| crystal | symmetry | case | theory | volume [Å³ per atom] |
|---|---|---|---|---|
| rhombohedral CsIF6 (cesium hexafluoroiodate(V)) | R-3, rhombohedral | under biaxial strain of +2% in the (10-10) plane | vdW-DF3-opt2 | 18.9 |
| trigonal CsLiZnTe2 | P3m1, trigonal | - | DFT-PBEsol | 31.4 |
| cubic Co3NiSi8 | Pm-3m, cubic | under biaxial strain of +3% in the (110) plane | r2SCAN+rVV10 | 12.9 |
| trigonal Ga2AsSb | P3m1, trigonal | uniaxial strain ∥ [11-20]: +1.2% | HISS | 25.5 |